Relaxed structures from a DFT study of a Si vacancy near the interface of nitrided SiO2 on Si(110)

They can include metastable forms and reference structures, such as a clean host or a free molecule. Learned potentials proposed many of the starting structures, and made any amorphous part.

A periodic cell (H4N8O68Si154, charge +2), relaxed in HSE06:
234
Lattice="10.8886 0 0 0 11.5491 0 -0.726 -0.4287 31.4864" pbc="T T T"
Si 1.343 7.779 0.568
Si 2.55 5.655 0.706
Si 7.745 1.772 0.887
Si 2.826 9.535 0.916
Si 7.983 5.518 0.962
Si 6.699 7.496 0.953
Si 6.551 11.33 0.951
Si 1.277 11.357 1.01
Si 2.382 1.898 1.078
Si 1.102 3.865 1.1
Si 7.98 9.454 1.07
Si 6.519 3.708 1.187
Si 10.805 7.618 2.631
Si 9.338 1.781 2.708
Si 3.85 5.717 2.759
Si 9.378 5.717 2.837
Si 10.627 3.751 2.945
Si 5.325 7.54 2.871
Si 3.989 9.475 2.924
Si 9.389 9.499 2.93
Si 5.24 11.431 2.899
Si 10.752 11.424 2.899
Si 3.82 1.78 2.956
Si 5.125 3.746 3.007
Si 8.004 1.811 4.688
Si 2.514 5.675 4.713
Si 1.165 7.591 4.674
Si 1.176 3.729 4.8
Si 6.643 3.75 4.793
Si 8.008 5.685 4.767
Si 6.644 7.578 4.803
Si 2.538 9.493 4.772
Si 8.003 9.498 4.823
Si 1.182 11.425 4.834
Si 6.657 11.439 4.774
Si 2.518 1.797 4.877
Si 9.351 1.815 6.646
Si 10.715 7.587 6.644
Si 3.936 1.812 6.741
Si 5.286 3.746 6.709
Si 10.714 3.737 6.709
Si 3.902 5.659 6.654
Si 9.362 5.662 6.693
Si 5.261 7.582 6.694
Si 3.912 9.509 6.69
Si 9.351 9.502 6.74
Si 5.285 11.429 6.701
Si 10.697 11.429 6.727
Si 1.201 -0.111 8.622
Si 7.992 1.812 8.585
Si 1.21 3.731 8.606
Si 6.64 3.743 8.621
Si 2.559 5.661 8.606
Si 7.999 5.666 8.617
Si 1.199 7.583 8.581
Si 6.625 7.579 8.612
Si 2.553 9.513 8.61
Si 6.64 11.428 8.636
Si 2.57 1.806 8.651
Si 7.989 9.499 8.652
Si -0.16 -0.115 10.53
Si 9.376 1.808 10.502
Si -0.156 3.739 10.506
Si 5.271 3.742 10.528
Si 9.374 5.666 10.533
Si -0.149 7.584 10.528
Si 5.26 7.586 10.521
Si 3.905 9.51 10.542
Si 5.288 -0.13 10.575
Si 3.934 1.801 10.572
Si 3.905 5.659 10.561
Si 9.382 9.507 10.552
Si 7.981 1.804 12.4
Si 1.22 3.727 12.409
Si 6.653 3.737 12.414
Si 8 5.68 12.448
Si 6.662 7.614 12.398
Si 1.185 -0.118 12.457
Si 6.668 -0.142 12.508
Si 2.559 1.786 12.485
Si 2.562 5.672 12.526
Si 1.196 7.58 12.477
Si 2.551 9.512 12.473
Si 8.057 9.489 12.491
Si -0.292 3.732 14.194
Si -0.219 -0.13 14.342
Si 5.286 3.726 14.308
Si 5.341 7.646 14.319
Si 3.945 1.785 14.393
Si 9.26 1.752 14.375
Si 4.02 5.69 14.412
Si 9.316 5.686 14.41
Si 9.417 9.449 14.436
Si 3.934 9.545 14.382
Si 5.328 -0.128 14.466
Si -0.065 7.516 14.475
Si 0.855 3.283 16.095
Si 6.704 7.67 16.238
Si 1.032 -0.153 16.299
Si 2.497 1.71 16.265
Si 7.892 1.817 16.31
Si 6.521 3.723 16.262
Si 7.884 5.652 16.3
Si 1.486 7.476 16.338
Si 2.543 9.584 16.281
Si 8.116 9.527 16.398
Si 6.624 -0.174 16.478
Si 3.484 6.122 16.678
O 3.677 4.799 17.693
Si 4.998 7.609 17.794
Si 4.921 3.736 17.998
Si -0.248 3.752 18.042
Si 9.452 5.746 18.009
Si 9.243 1.847 18.202
Si 0.079 7.503 18.153
Si -0.276 -0.05 18.29
Si 3.679 1.718 18.259
Si 9.526 9.393 18.313
Si 3.757 9.479 18.278
Si 5.109 -0.076 18.363
O 0.872 3.989 19.234
O 5.901 4.163 19.267
O 5.352 7.068 19.318
H 8.411 1.938 19.434
O 2.787 8.873 19.507
O 0.654 0.247 19.608
O 9.094 5.904 19.628
O 8.621 9.097 19.655
N 0.687 7.067 19.795
O 5.62 0.451 19.891
N 3.105 1.332 19.908
Si 1.593 1.042 20.639
Si 1.825 8.095 20.567
Si 10.242 6.351 20.71
Si 0.941 3.93 20.844
Si 4.551 1.245 20.865
Si 5.842 3.983 20.876
Si 5.747 7.105 20.871
O 7.296 7.319 21.085
Si 8.43 8.475 21.137
O 0.867 2.379 21.241
O 4.803 2.819 21.182
O 2.465 4.478 21.216
N 5.099 5.518 21.431
O 1.086 9.236 21.433
O 7.236 3.484 21.534
Si 3.431 5.671 21.498
N -0.254 4.909 21.579
O 9.694 7.577 21.62
O 5.112 8.32 21.736
N 2.806 7.188 21.769
O 1.869 0.151 21.935
O 8.095 9.713 22.087
O 8.187 0.873 22.249
O 4.617 0.593 22.324
Si 1.69 10.242 22.552
Si 7.743 2.395 22.683
Si 3.874 8.24 22.77
O 3.136 9.638 22.962
Si 9.959 4.503 23.145
Si 7.997 10.993 23.061
O 9.102 3.109 23.225
O 6.431 2.105 23.642
O 8.937 5.654 23.618
Si 5.482 0.742 23.697
O 6.525 11.049 23.738
O 0.741 10.324 23.802
O 0.424 4.46 24.039
O 4.305 7.669 24.198
O 9.091 10.789 24.21
O 6.731 6.809 24.518
O 4.407 0.666 24.901
Si -0.371 10.561 24.923
Si 8.125 6.099 24.963
Si 5.328 7.007 25.296
Si 0.873 5.139 25.446
O 0.738 6.774 25.418
O 4.694 5.585 25.642
O -0.02 0.354 25.747
O 9.005 7.199 25.73
O 2.349 4.587 25.815
H 7.827 4.927 25.792
O -0.316 9.245 25.857
Si -0.418 7.666 26.195
Si 4.132 -0.06 26.335
O 5.002 10.152 26.35
O -0.285 4.684 26.47
Si 3.778 4.705 26.62
O 5.543 7.756 26.71
O 2.615 11.034 26.722
O 4.665 3.363 26.846
Si -0.456 0.76 27.256
O 8.949 0.121 27.406
O 4.682 0.882 27.503
O -0.458 2.339 27.504
Si 5.623 9.182 27.473
O 7.149 9.643 27.705
O -0.292 7.428 27.782
Si -0.212 3.888 27.865
Si 4.852 2.353 28.11
O 3.509 5.36 28.071
Si 1.898 10.705 28.159
O 0.614 0.114 28.286
O 1.475 9.166 28.403
Si 8.197 10.646 28.404
O 1.243 4.155 28.487
O 9.581 4.506 28.873
O 4.794 9.195 28.885
O 6.211 2.298 28.981
Si 0.677 7.871 28.998
O 3.654 2.768 29.088
Si 2.288 5.209 29.142
O 9.345 9.732 29.068
O 1.728 6.699 29.288
O 2.962 11.024 29.351
O 7.425 -0.002 29.495
O 8.602 2.377 29.84
Si 7.247 1.53 29.999
Si 3.992 9.983 30.076
Si 9.127 3.837 30.273
H 2.738 0.986 30.524
N -0.104 8.03 30.536
Si 9.682 9.349 30.596
Si 3.446 3.123 30.651
N 2.639 4.654 30.725
O 8.076 4.799 31.03
O 4.979 10.847 31.009
O 3.111 9.047 31.067
N 2.654 1.738 31.2
O -0.49 3.544 31.198
H 5.099 7.113 31.234
O 4.885 3.376 31.314
O 8.294 8.949 31.288
O -0.543 10.665 31.279

A periodic cell (H4N8O68Si154, charge +1, net moment 1 μB), relaxed in HSE06:
234
Lattice="10.8886 0 0 0 11.5491 0 -0.726 -0.4287 31.4864" pbc="T T T"
Si 1.337 7.778 0.572
Si 2.546 5.653 0.711
Si 7.741 1.769 0.889
Si 2.823 9.533 0.917
Si 7.981 5.514 0.967
Si 6.697 7.493 0.958
Si 6.546 11.326 0.954
Si 1.274 11.356 1.014
Si 2.381 1.896 1.084
Si 1.099 3.86 1.105
Si 7.979 9.452 1.073
Si 6.514 3.706 1.189
Si 10.801 7.614 2.635
Si 9.333 1.778 2.713
Si 3.845 5.714 2.764
Si 9.374 5.713 2.842
Si 10.624 3.748 2.95
Si 5.322 7.536 2.875
Si 3.983 9.471 2.925
Si 9.385 9.496 2.934
Si 5.236 11.426 2.902
Si 10.749 11.421 2.903
Si 3.816 1.776 2.962
Si 5.122 3.743 3.01
Si 7.999 1.807 4.693
Si 2.51 5.67 4.721
Si 1.16 7.587 4.68
Si 1.171 3.724 4.807
Si 6.638 3.746 4.799
Si 8.004 5.68 4.772
Si 6.638 7.574 4.809
Si 2.534 9.489 4.777
Si 7.999 9.494 4.829
Si 1.177 11.421 4.84
Si 6.652 11.434 4.779
Si 2.515 1.793 4.884
Si 9.345 1.81 6.652
Si 5.282 3.74 6.716
Si 10.711 3.732 6.718
Si 3.896 5.654 6.663
Si 9.356 5.656 6.7
Si 5.257 7.577 6.701
Si 10.71 7.582 6.651
Si 3.906 9.504 6.696
Si 9.345 9.497 6.747
Si 5.281 11.424 6.707
Si 10.694 11.424 6.734
Si 3.931 1.807 6.75
Si 1.196 -0.116 8.629
Si 7.987 1.805 8.591
Si 1.203 3.725 8.618
Si 6.634 3.737 8.629
Si 2.554 5.654 8.617
Si 7.995 5.661 8.624
Si 1.193 7.576 8.588
Si 6.619 7.573 8.62
Si 2.546 9.506 8.616
Si 6.633 11.422 8.643
Si 2.566 1.801 8.662
Si 7.985 9.494 8.661
Si -0.162 -0.117 10.54
Si 9.366 1.802 10.509
Si -0.16 3.729 10.521
Si 5.265 3.734 10.536
Si 9.37 5.657 10.54
Si -0.153 7.577 10.538
Si 5.255 7.579 10.529
Si 3.898 9.503 10.546
Si 5.279 -0.138 10.582
Si 3.924 1.796 10.588
Si 3.898 5.652 10.574
Si 9.379 9.503 10.561
Si 7.978 1.792 12.412
Si 1.189 3.723 12.442
Si 6.649 3.726 12.42
Si 6.662 7.604 12.402
Si 1.182 -0.116 12.468
Si 6.66 -0.147 12.509
Si 2.555 1.794 12.505
Si 2.55 5.657 12.536
Si 7.997 5.669 12.455
Si 1.196 7.575 12.485
Si 2.547 9.512 12.479
Si 8.052 9.485 12.498
Si -0.263 3.703 14.276
Si 5.278 3.716 14.31
Si 5.333 7.635 14.315
Si -0.226 -0.124 14.351
Si 3.931 1.78 14.428
Si 9.271 1.773 14.361
Si 4.013 5.68 14.42
Si 9.333 5.656 14.4
Si 9.419 9.448 14.438
Si 3.938 9.539 14.384
Si 5.324 -0.126 14.469
Si -0.074 7.504 14.476
Si 1.152 3.682 16.087
Si 6.694 7.662 16.234
Si 1.065 -0.132 16.286
Si 2.437 1.77 16.266
Si 7.914 1.822 16.302
Si 6.537 3.724 16.252
Si 7.893 5.659 16.29
Si 1.486 7.47 16.332
Si 2.527 9.582 16.27
Si 8.106 9.522 16.394
Si 6.636 -0.165 16.475
Si 3.444 6.085 16.678
O 3.715 4.807 17.736
Si 4.969 7.589 17.772
Si 4.949 3.725 17.995
Si -0.153 3.801 17.962
Si 9.461 5.732 18.001
Si 0.064 7.509 18.137
Si 3.685 1.716 18.225
Si 9.329 1.906 18.15
Si 5.109 -0.08 18.349
Si -0.259 -0.034 18.259
Si 9.533 9.411 18.297
Si 3.755 9.475 18.258
O 0.887 4.031 19.241
O 5.936 4.154 19.265
O 5.338 7.07 19.308
H 8.515 2.009 19.396
O 2.788 8.884 19.506
O 0.658 0.235 19.601
O 9.094 5.894 19.625
O 8.637 9.117 19.653
N 0.681 7.074 19.787
O 5.62 0.439 19.885
N 3.11 1.34 19.892
Si 1.598 1.044 20.615
Si 1.821 8.099 20.55
Si 10.241 6.347 20.697
Si 4.552 1.247 20.844
Si 0.942 3.932 20.837
Si 5.853 3.983 20.868
Si 5.746 7.107 20.852
O 7.295 7.327 21.064
Si 8.436 8.476 21.12
O 0.866 2.378 21.224
O 4.818 2.816 21.177
O 2.466 4.471 21.245
N 5.103 5.518 21.421
O 1.085 9.232 21.433
O 7.243 3.493 21.547
Si 3.434 5.67 21.483
N -0.251 4.912 21.584
O 9.69 7.57 21.615
O 5.119 8.317 21.735
N 2.808 7.188 21.756
O 1.873 0.155 21.921
O 8.099 9.706 22.087
O 8.188 0.873 22.247
O 4.618 0.599 22.313
Si 1.694 10.247 22.535
Si 7.747 2.397 22.681
Si 3.871 8.237 22.754
O 3.137 9.637 22.957
Si 9.96 4.502 23.137
Si 7.997 10.99 23.05
O 9.105 3.106 23.232
O 6.436 2.102 23.645
O 8.938 5.651 23.624
Si 5.482 0.742 23.68
O 6.525 11.047 23.731
O 0.751 10.336 23.795
O 0.418 4.455 24.048
O 4.299 7.67 24.19
O 9.091 10.791 24.204
O 6.728 6.809 24.517
O 4.409 0.665 24.892
Si -0.368 10.564 24.908
Si 8.123 6.101 24.96
Si 5.321 7.011 25.285
Si 0.867 5.14 25.446
O 0.735 6.774 25.421
O 4.689 5.59 25.644
O -0.022 0.355 25.743
O 9.001 7.204 25.729
O 2.343 4.59 25.822
H 7.824 4.936 25.799
O -0.313 9.249 25.847
Si -0.422 7.671 26.188
Si 4.133 -0.057 26.325
O 5.008 10.158 26.349
O -0.286 4.689 26.479
Si 3.774 4.71 26.62
O 5.536 7.759 26.703
O 2.617 11.031 26.717
O 4.662 3.369 26.848
Si -0.458 0.758 27.25
O 8.947 0.12 27.406
O 4.673 0.887 27.497
O -0.46 2.337 27.504
Si 5.621 9.182 27.469
O 7.148 9.637 27.707
O -0.299 7.438 27.778
Si -0.213 3.885 27.867
Si 4.846 2.354 28.109
O 3.506 5.361 28.075
Si 1.899 10.703 28.153
O 0.614 0.112 28.279
O 1.477 9.165 28.403
Si 8.194 10.645 28.404
O 1.242 4.147 28.492
O 9.581 4.502 28.878
O 4.791 9.194 28.881
O 6.205 2.296 28.98
Si 0.671 7.872 28.996
O 3.649 2.767 29.09
Si 2.284 5.206 29.144
O 9.344 9.735 29.07
O 1.717 6.695 29.283
O 2.961 11.024 29.347
O 7.419 -0.003 29.491
O 8.595 2.375 29.838
Si 7.24 1.528 30
Si 3.989 9.981 30.074
Si 9.125 3.831 30.276
H 2.734 0.987 30.526
N -0.108 8.03 30.535
Si 9.679 9.35 30.598
Si 3.443 3.123 30.654
N 2.636 4.655 30.727
O 8.074 4.794 31.033
O 4.977 10.843 31.008
O 3.105 9.046 31.063
N 2.65 1.738 31.202
O -0.493 3.533 31.2
H 5.101 7.11 31.235
O 4.884 3.375 31.313
O 8.29 8.95 31.287
O -0.544 10.666 31.279

A periodic cell (H4N8O68Si154), relaxed in HSE06:
234
Lattice="10.8886 0 0 0 11.5491 0 -0.726 -0.4287 31.4864" pbc="T T T"
Si 1.332 7.775 0.578
Si 2.542 5.65 0.717
Si 7.734 1.765 0.896
Si 2.818 9.53 0.924
Si 7.979 5.512 0.972
Si 6.694 7.492 0.965
Si 6.537 11.322 0.959
Si 1.269 11.354 1.02
Si 2.378 1.894 1.092
Si 1.093 3.858 1.112
Si 7.976 9.452 1.08
Si 6.51 3.705 1.194
Si 10.797 7.616 2.642
Si 9.328 1.779 2.72
Si 3.84 5.715 2.769
Si 9.37 5.714 2.848
Si 5.318 7.538 2.881
Si 3.978 9.473 2.932
Si 9.38 9.498 2.94
Si 5.231 11.428 2.908
Si 10.746 11.423 2.91
Si 3.811 1.778 2.97
Si 5.119 3.745 3.016
Si 10.621 3.749 2.958
Si 7.996 1.812 4.702
Si 2.506 5.675 4.726
Si 1.155 7.592 4.687
Si 1.166 3.729 4.819
Si 6.634 3.751 4.807
Si 8.001 5.686 4.781
Si 6.633 7.579 4.817
Si 2.53 9.494 4.785
Si 7.995 9.5 4.836
Si 1.172 11.427 4.848
Si 6.647 11.44 4.787
Si 2.511 1.799 4.894
Si 9.342 1.819 6.664
Si 5.278 3.749 6.725
Si 10.708 3.741 6.733
Si 3.891 5.662 6.668
Si 9.352 5.665 6.71
Si 5.254 7.586 6.711
Si 10.706 7.592 6.66
Si 3.902 9.513 6.706
Si 5.276 11.433 6.717
Si 10.691 11.433 6.744
Si 3.925 1.816 6.762
Si 9.339 9.507 6.755
Si 1.191 -0.104 8.643
Si 7.983 1.818 8.604
Si 1.197 3.738 8.637
Si 6.628 3.748 8.639
Si 2.55 5.667 8.62
Si 7.991 5.672 8.635
Si 1.19 7.591 8.597
Si 6.615 7.585 8.631
Si 2.547 9.52 8.63
Si 6.627 -0.113 8.655
Si 2.561 1.814 8.676
Si 7.98 9.507 8.67
Si 9.362 1.82 10.523
Si -0.164 3.743 10.545
Si 5.261 3.748 10.548
Si -0.158 7.593 10.545
Si 5.255 7.593 10.543
Si -0.168 -0.102 10.553
Si 5.28 -0.112 10.599
Si 3.914 1.812 10.604
Si 3.894 5.668 10.574
Si 9.366 5.671 10.551
Si 3.901 9.522 10.562
Si 9.372 9.518 10.571
Si 8.005 1.831 12.447
Si 6.645 3.745 12.433
Si 6.655 7.617 12.423
Si 1.173 -0.104 12.485
Si 6.667 -0.107 12.525
Si 2.547 1.81 12.527
Si 1.179 3.741 12.474
Si 2.545 5.666 12.529
Si 7.998 5.681 12.469
Si 1.188 7.588 12.492
Si 2.541 9.526 12.488
Si 8.032 9.51 12.501
Si 5.258 3.741 14.312
Si 5.312 7.636 14.324
Si -0.242 -0.108 14.367
Si 9.328 1.837 14.39
Si -0.162 3.763 14.394
Si 3.98 5.708 14.424
Si 9.343 5.666 14.408
Si 9.379 9.47 14.444
Si 3.935 9.554 14.389
Si 5.316 -0.107 14.475
Si 3.92 1.799 14.456
Si -0.111 7.546 14.468
Si 6.552 3.715 16.238
Si 1.392 3.957 16.154
Si 1.078 -0.074 16.28
Si 7.925 1.815 16.296
Si 2.402 1.856 16.28
Si 7.881 5.666 16.282
Si 1.477 7.528 16.276
Si 6.606 7.625 16.279
Si 2.511 9.628 16.262
Si 8.053 9.486 16.401
Si 6.635 -0.17 16.474
Si 3.142 5.808 16.617
Si 4.778 7.416 17.72
O 3.772 4.742 17.807
Si -0.095 3.803 17.899
Si 4.999 3.666 18.005
Si 9.475 5.71 17.968
Si 9.364 1.931 18.122
Si 0.055 7.51 18.097
Si -0.263 -0.032 18.236
Si 3.701 1.666 18.207
Si 3.748 9.409 18.228
Si 5.101 -0.144 18.341
Si 9.527 9.41 18.271
O 0.871 4.029 19.245
O 5.998 4.097 19.272
O 5.221 7.014 19.296
H 8.574 2.07 19.382
O 2.766 8.901 19.513
O 0.647 0.211 19.595
O 9.104 5.847 19.598
O 8.652 9.149 19.652
N 0.669 7.065 19.765
O 5.612 0.382 19.884
N 3.111 1.316 19.888
Si 1.811 8.08 20.533
Si 1.596 1.019 20.6
Si 10.236 6.321 20.668
Si 4.553 1.211 20.83
Si 0.936 3.907 20.83
Si 5.72 7.072 20.803
Si 5.869 3.948 20.867
O 7.274 7.314 20.957
Si 8.418 8.454 21.082
O 0.864 2.352 21.219
O 4.838 2.776 21.175
O 2.461 4.438 21.249
N 5.107 5.479 21.414
Si 3.438 5.637 21.45
O 1.068 9.188 21.453
O 7.254 3.473 21.572
N -0.252 4.896 21.584
O 9.656 7.532 21.59
N 2.811 7.157 21.732
O 5.133 8.273 21.735
O 1.862 0.125 21.911
O 8.069 9.657 22.088
O 8.188 0.841 22.249
O 4.62 0.573 22.311
Si 1.698 10.217 22.525
Si 7.756 2.367 22.687
Si 3.87 8.203 22.729
O 3.145 9.608 22.936
Si 7.99 10.951 23.037
Si 9.959 4.481 23.127
O 9.116 3.076 23.242
O 8.931 5.623 23.627
Si 5.486 0.716 23.673
O 6.447 2.071 23.656
O 6.527 11.02 23.739
O 0.781 10.315 23.811
O 0.411 4.439 24.052
O 4.289 7.65 24.183
O 9.101 10.752 24.18
O 6.723 6.793 24.52
O 4.412 0.65 24.891
Si -0.363 10.541 24.894
Si 8.117 6.08 24.956
Si 5.311 7 25.275
Si 0.86 5.124 25.444
O 0.732 6.759 25.429
O -0.037 0.336 25.736
O 4.683 5.581 25.652
O 8.996 7.183 25.729
O 2.336 4.575 25.829
H 7.815 4.921 25.804
O -0.319 9.233 25.848
Si -0.429 7.656 26.188
Si 4.131 -0.066 26.321
O 5.006 10.151 26.357
O -0.289 4.675 26.484
Si 3.767 4.701 26.623
O 5.527 7.75 26.698
O 2.615 11.019 26.717
O 4.657 3.36 26.855
Si -0.467 0.741 27.242
O 8.936 0.109 27.408
O 4.664 0.878 27.498
O -0.466 2.32 27.503
Si 5.614 9.168 27.471
O 7.142 9.621 27.718
O -0.311 7.43 27.781
Si -0.219 3.868 27.868
Si 4.84 2.344 28.112
O 3.496 5.349 28.079
Si 1.894 10.691 28.15
O 0.607 0.096 28.272
O 1.473 9.151 28.403
Si 8.187 10.634 28.407
O 1.234 4.129 28.5
O 9.574 4.485 28.879
O 4.783 9.181 28.884
O 6.201 2.284 28.982
Si 0.662 7.862 28.997
O 3.646 2.757 29.096
Si 2.274 5.194 29.146
O 9.34 9.729 29.074
O 1.704 6.681 29.283
O 2.953 11.013 29.347
O 7.414 -0.013 29.495
O 8.589 2.365 29.847
Si 7.233 1.518 30.007
Si 3.982 9.972 30.076
Si 9.12 3.822 30.282
H 2.728 0.981 30.532
N -0.113 8.025 30.538
Si 9.676 9.346 30.603
Si 3.439 3.118 30.659
N 2.631 4.648 30.73
O 8.07 4.789 31.034
O 4.971 10.835 31.008
O 3.098 9.039 31.067
N 2.647 1.733 31.208
O -0.498 3.529 31.205
H 5.101 7.11 31.239
O 4.881 3.373 31.315
O 8.285 8.95 31.291
O -0.546 10.662 31.281

A periodic cell (H4N8O68Si154, charge -1, net moment 1 μB), relaxed in HSE06:
234
Lattice="10.8886 0 0 0 11.5491 0 -0.726 -0.4287 31.4864" pbc="T T T"
Si 1.334 7.775 0.557
Si 2.541 5.647 0.707
Si 7.74 1.756 0.883
Si 2.828 9.524 0.905
Si 7.982 5.497 0.977
Si 6.698 7.477 0.968
Si 1.274 11.346 1.019
Si 6.545 11.313 0.954
Si 2.383 1.888 1.092
Si 1.095 3.85 1.11
Si 7.98 9.438 1.078
Si 6.509 3.691 1.191
Si 10.801 7.597 2.635
Si 9.328 1.757 2.715
Si 3.84 5.693 2.762
Si 9.372 5.693 2.852
Si 5.321 7.514 2.884
Si 3.979 9.449 2.922
Si 9.381 9.475 2.942
Si 5.238 11.403 2.905
Si 10.749 11.4 2.91
Si 3.815 1.753 2.969
Si 5.121 3.722 3.014
Si 10.623 3.727 2.956
Si 7.998 1.777 4.699
Si 2.508 5.642 4.719
Si 1.156 7.559 4.686
Si 1.168 3.695 4.814
Si 6.633 3.716 4.808
Si 8.002 5.652 4.787
Si 6.633 7.546 4.824
Si 2.533 9.46 4.78
Si 7.998 9.465 4.843
Si 6.647 11.404 4.789
Si 2.514 1.763 4.892
Si 1.173 11.391 4.851
Si 9.343 1.771 6.661
Si 5.277 3.703 6.726
Si 10.711 3.693 6.729
Si 3.889 5.618 6.661
Si 9.354 5.62 6.716
Si 5.253 7.541 6.721
Si 10.71 7.547 6.666
Si 3.897 9.466 6.707
Si 5.275 11.385 6.719
Si 3.922 1.768 6.766
Si 9.341 9.46 6.766
Si 10.694 11.385 6.75
Si 7.982 1.756 8.598
Si 1.196 3.679 8.634
Si 6.634 3.691 8.636
Si 2.549 5.609 8.611
Si 7.992 5.618 8.642
Si 1.186 7.533 8.611
Si 6.614 7.53 8.645
Si 2.544 9.462 8.635
Si 2.562 1.752 8.685
Si 7.982 9.448 8.684
Si 1.182 11.385 8.66
Si 6.626 11.375 8.657
Si 9.347 1.75 10.525
Si -0.18 3.672 10.53
Si 5.273 3.685 10.545
Si 3.93 1.743 10.607
Si 3.9 5.597 10.553
Si 9.357 5.608 10.566
Si -0.161 7.526 10.569
Si 5.259 7.523 10.564
Si 9.352 9.435 10.604
Si 3.901 9.451 10.565
Si -0.185 11.372 10.574
Si 5.291 11.357 10.609
Si 7.979 1.752 12.445
Si 1.169 3.672 12.442
Si 1.181 -0.168 12.489
Si 2.548 1.747 12.515
Si 6.629 3.685 12.454
Si 2.553 5.583 12.493
Si 8 5.616 12.498
Si 1.208 7.508 12.506
Si 6.601 7.509 12.497
Si 2.546 9.457 12.493
Si 6.684 11.341 12.539
Si 8.041 9.383 12.57
Si -0.194 3.658 14.349
Si 5.189 3.702 14.302
Si -0.219 -0.181 14.385
Si 3.924 1.716 14.44
Si 9.306 1.75 14.377
Si 9.38 5.603 14.427
Si 5.179 7.458 14.386
Si 3.948 9.468 14.389
Si 5.324 -0.182 14.473
Si 3.714 5.52 14.541
Si 9.472 9.365 14.493
Si 0.038 7.406 14.566
Si 1.438 3.905 15.997
Si 2.384 1.782 16.241
Si 6.522 3.73 16.197
Si 6.665 7.625 16.21
Si 1.09 -0.188 16.312
Si 7.923 1.834 16.294
Si 7.911 5.647 16.297
Si 2.567 9.513 16.277
Si 8.083 9.495 16.398
Si 6.649 -0.157 16.469
Si 1.691 7.322 16.462
Si 3.518 5.954 17.713
Si 0.016 3.897 17.874
Si 4.919 3.89 17.907
Si 5.144 7.647 17.939
Si 9.499 5.759 18.001
Si 9.442 2.003 18.062
Si 0.083 7.559 18.11
Si 3.673 1.826 18.175
Si -0.267 -0.015 18.264
Si 5.1 0.003 18.322
Si 9.501 9.419 18.317
Si 3.807 9.512 18.251
O 0.95 4.068 19.24
O 5.951 4.23 19.184
H 8.676 2.182 19.333
O 3.199 5.967 19.354
O 5.834 7.425 19.411
O 2.757 9.022 19.457
O 0.651 0.277 19.601
O 9.112 5.948 19.622
O 8.643 9.051 19.686
N 3.109 1.419 19.844
N 0.647 7.18 19.762
O 5.622 0.505 19.856
Si 1.837 8.173 20.513
Si 1.608 1.102 20.593
Si 10.277 6.404 20.686
Si 4.556 1.343 20.792
Si 5.845 4.115 20.802
Si 1.023 3.993 20.852
Si 3.397 5.789 20.952
Si 5.863 7.175 20.993
O 4.845 2.901 21.092
O 0.873 2.423 21.211
Si 8.509 8.5 21.204
N 5.115 5.619 21.33
O 2.475 4.525 21.368
O 7.387 7.36 21.415
O 1.077 9.32 21.381
O 7.234 3.588 21.499
N -0.234 4.956 21.562
N 2.801 7.256 21.66
O 9.787 7.613 21.664
O 5.141 8.361 21.84
O 1.924 0.206 21.893
O 8.236 9.812 22.09
O 8.188 0.967 22.211
O 4.609 0.698 22.272
Si 1.703 10.294 22.495
Si 7.727 2.494 22.625
Si 3.801 8.205 22.727
O 3.099 9.635 22.984
Si 8.02 11.093 23.025
Si 9.963 4.562 23.093
O 9.081 3.184 23.21
Si 5.483 0.814 23.625
O 6.429 2.177 23.61
O 8.954 5.717 23.614
O 0.716 10.425 23.734
O 6.53 11.121 23.673
O 0.389 4.473 24.054
O 4.212 7.657 24.204
O 9.069 10.93 24.239
O 6.702 6.852 24.504
O 4.428 0.706 24.868
Si 8.106 6.151 24.923
Si -0.372 10.627 24.869
Si 5.279 7.029 25.247
Si 0.854 5.172 25.426
O 0.714 6.806 25.41
O 4.715 5.592 25.667
O 8.974 7.251 25.724
O 0.013 0.385 25.751
O 2.328 4.63 25.837
H 7.816 4.983 25.765
O -0.322 9.293 25.796
Si -0.441 7.718 26.151
Si 4.15 -0.031 26.285
O 5.03 10.189 26.325
O -0.278 4.724 26.495
Si 3.768 4.728 26.61
O 5.507 7.777 26.68
O 2.638 11.049 26.706
O 4.636 3.371 26.847
Si -0.445 0.772 27.246
O 8.962 0.128 27.408
Si 5.618 9.193 27.436
O 4.681 0.894 27.484
O -0.466 2.35 27.514
O 7.149 9.64 27.697
O -0.309 7.498 27.751
Si -0.211 3.9 27.863
Si 4.836 2.359 28.098
O 3.51 5.359 28.083
Si 1.916 10.721 28.136
O 0.628 0.126 28.279
O 1.496 9.181 28.4
Si 8.192 10.652 28.388
O 1.242 4.135 28.506
O 9.588 4.509 28.89
O 4.792 9.211 28.859
O 6.194 2.308 28.979
Si 0.67 7.889 28.97
O 3.644 2.755 29.094
Si 2.28 5.208 29.136
O 9.334 9.746 29.075
O 1.696 6.693 29.26
O 2.968 11.04 29.343
O 7.407 0.003 29.472
O 8.585 2.377 29.832
Si 7.229 1.53 29.989
Si 3.992 9.985 30.058
Si 9.127 3.826 30.277
H 2.726 0.99 30.526
N -0.106 8.035 30.52
Si 9.677 9.349 30.595
Si 3.437 3.123 30.652
N 2.634 4.658 30.724
O 8.079 4.786 31.042
O 3.107 9.047 31.048
O 4.981 10.833 31.005
N 2.645 1.738 31.206
O -0.499 3.508 31.205
H 5.103 7.092 31.243
O 4.877 3.375 31.317
O 8.293 8.938 31.292
O -0.549 10.662 31.286
